With rev-vdW-DF2, we obtain for the reaction MoO$_{2}$Br$_{2}$* + Si* → MoO$_{2}$Br* + SiBr* on Si-terminated Mo$_{5}$Si$_{3}$(110) a stretched Mo-Br bond length in the TS geometry (bond breaking) of 3.03 Å, a d$_{TS}$(Br-Si), forming bond of 2.58 Å, an imaginary frequency of the transition state (magnitude, rigid slab) of 75 1/cm, a net adsorbate charge at the transition state from Bader analysis of -1.93 e and a zero-point energy correction to the forward activation energy of -0.02 eV.